First-principles data

Compound & Symmetry & Theory & Remark & Energy of mixing from GaAlO3 and GaInO3 in the R32 structure [meV/atom] \\
\hline
Ga$_{2}$AlInO$_{6}$ & R3 & DFT (LDA) & doubtful: it includes the strain energy of another functional's geometry & 1.272 \\